Computed values

With r2SCAN meta-GGA, we obtain for Al3GaN4 (No. 8) an enthalpy of formation of -1.38 eV atom⁻¹.
Calculations on Mg2Zn3O8H8Br4Cl2 (P-1) with r²SCAN+rVV10 yield an enthalpy of formation of -1.37 eV atom⁻¹.
With DFT (PBEsol), we obtain for IrLi2 (No. 191) a magnetic moment of 0.00 Bohr magnetons per atom.
With r2SCAN meta-GGA, we obtain for Cu4Ga2MgNiS8 (No. 119) (wavelength: 555, thickness: 200) an a* of 7, a b* value of -13, a chroma in the L*a*b* color space of 15, a solar-weighted absorptance of a planar surface of 66 %, a light transmittance τ_v of a layer of thickness 200 nm under daylight illumination of 17 % and a hyperbolic bandwidth of 0.00 eV.
Calculations on Mn3Ni5O12 (No. 148) with r²SCAN+U yield an incompressibility of 209 GPa.
With r²SCAN+U, we obtain for InMnO6Rb6 (No. 10) a maximum local magnetic moment of 3.19 μ_B, a magnetization of 0.00 T and an energy gain of the FM state over the most stable alternative spin configuration of -18 meV per magnetic atom.
Calculations on Se2Si7 (No. 119) with r²SCAN+rVV10 yield a theoretical density of 2.98 g/cm³, an E_compound − E_competing phases of 64 meV per atom and a cohesive energy per atom of 4.45 eV atom⁻¹.
Calculations on the (11-23) surface of AlIn3O6 (No. 148) with r2SCAN meta-GGA yield an E_surf of 1.37 J/m2.
With r²SCAN+rVV10, we obtain for Ga2Si3Se2 (P-3m1) an average volume per atom of 22.7 A^3/atom.
With r²SCAN+rVV10, we obtain for CaGe2P2 (No. 166) an enthalpy of formation of -0.50 eV atom⁻¹.
With G₀W₀@r²SCAN (with r²SCAN's spin-orbit coupling added), we obtain for TlGaO3 (P63/mmc) a calculated minimum direct band gap (G0W0+SOC) of 1.79 eV and a calculated G₀W₀+SOC gap difference E_g(direct) − E_g(fundamental) of 0.10 eV.
With r2SCAN meta-GGA, we obtain for Ho5Al4 (P63/mcm) a mean imaginary relative permittivity ε″ due to interband transitions in the 800–2500 nm range of 45.9, a spectrally averaged (700–1350 nm) volume-normalised absorption of a small nanosphere in water of 4.7 μm² per μm³ and a spectrally averaged (400–700 nm) volume-normalised absorption of a small nanosphere in water of 23.8 μm² per μm³.
With r²SCAN+rVV10, we obtain for the (010) surface of PRhS (No. 29) an ionization energy of 5.68 eV.
With r2SCAN meta-GGA, we obtain for the (0001) surface of LaNa6Sb3 (No. 166) an E_surf of 0.35 J/m2.
With r2SCAN meta-GGA, we obtain for the (110) surface of HfN4Zr2 (No. 227) an E_surf of 1.94 J/m2.
With AMSET without the carriers' screening of phonons (r²SCAN's bands fitted to HSE06's, with spin-orbit coupling), we obtain for As2BaGe2 (No. 105) (temperature: 300, bands: hse06, carriers: electrons, doping: 19) an n-type carrier mobility at room temperature computed with AMSET of 128 cm2/V·s, a second-best-axis μ_n at room temperature computed with AMSET of 154 cm2/V·s, a fraction of electron scattering due to polar phonons in the pure crystal at room temperature of 99 %, an inverse electron lifetime due to polar phonons in the impurity-free crystal at room temperature of 43.4 per ps, a μ_n from AMSET at room temperature and 10¹⁹ electrons/cm³ of 102 cm2/V·s and an electrical conductivity at an electron concentration of 10¹⁹ cm⁻³ and 300 K (AMSET) of 164 S/cm.
With HSEsol, we obtain for AlAsO4 (aluminum arsenate) (No. 65) a calculated minimum direct band gap of 3.86 eV, a theoretical density of 5.26 g/cm³ and an E_compound − E_competing phases of -87 meV per atom. Experiment gives AlAsO4 (alarsite, P3121) a density of 3.32 g/cm³.
Calculations on Mg4NiO5 (No. 166) with r²SCAN+U yield an E_compound − E_competing phases of 39 meV per atom.
With optB86b-vdW, we obtain for In2Te3 (P-3m1) a theoretical density of 5.91 g/cm³, an E_compound − E_competing phases of 33 meV per atom and a DOS at E_F of 0.01 per eV per atom. Measurements on In2Te3 (F-43m) find a density of 5.8 g/cm³.
With r²SCAN+rVV10 with the gap of HSE06, with independent particles, we obtain for Hg3Mo8Se16 (No. 166) a largest principal refractive index at 1550 nm of 3.83.
With r2SCAN meta-GGA, we obtain for the (01-15) surface of B2CTa2 (No. 166) a WF of 4.10 eV.
Calculations on InSiS3 (P-31m) with HSE06 hybrid DFT yield a calculated VBM–CBM gap of 2.11 eV.
Calculations on ilmenite cadmium titanate with r²SCANh yield an ε_inf of 4.86, a lowest zone-center optical phonon frequency of 116 1/cm and a max. Gamma-point phonon frequency (incl. LO/TO splitting) of 761 1/cm.
Calculations on SeTe2 (No. 5) (temperature: 900, bands: hse06, carriers: electrons, doping: 19) with perturbation theory (r²SCAN) yield an electronic dielectric constant supplied to AMSET of 22.1.